DFT results

Within HSE06, Se(S)⁰ (site 3 of 5) in Pb7S5SeTe in Cm (42-atom cell, from the pure elements) is found to have a formation energy of -0.06 eV. Within HSE06, A15 GeMo3 in Pm-3n is found to have a density of states within about 0.4 eV of the Fermi level of 0.400 states/eV per atom. Within r2SCAN+SOC, Zn(Pt) (next to 3 Ga, 4 Pt and 4 Y) in ordered YPt2In0.5Ga0.5 in P-3m1 (25% Zn) is found to have a density of states within about 0.4 eV of the Fermi level of 0.397 states/eV per atom. The (11-20) surface of Eu2H3Br in P-3m1 (7.9 Å film) was studied in HSEsol, where its electron affinity equals 1.26 eV. a (11-20)-oriented AuC2InTi4 surface in P-6m2 (4.6 Å film) was studied in r2SCAN, where its mean distance to the nearest neighbour equals 2.249 Å, its distance between the film's outermost nuclei equals 3.525 Å and its shortest distance between two atoms equals 1.982 Å. Within PBEsol, AuIn2La3Mg3 in P-62m is found to have a volume of 26.5 Å³ per atom. Al7Au16Ge in Cmmm (middle pair) was studied in HSE06 (remark: doubtful: it includes the strain energy of another functional's geometry), where its interaction energy of the pair (negative for attraction) equals -0.049 eV. Zn(Cu) in stannite Cu2HgSe4Sn in I-42m (1 in 8) was studied in PBEsol, where its substitution energy equals -0.37 eV.